Q: What does r²SCAN give for johnbaumite (Ca$_{5}$(AsO$_{4}$)$_{3}$(OH)) [No. 173]?
A: The calculated band gap is 4.97 eV.